Calculated properties

Within r2SCAN+rVV10, a (210) slab of ordered Sn0.75Ge0.25 (space group P-4m2) is found to have an E_surf of 0.83 J m-2.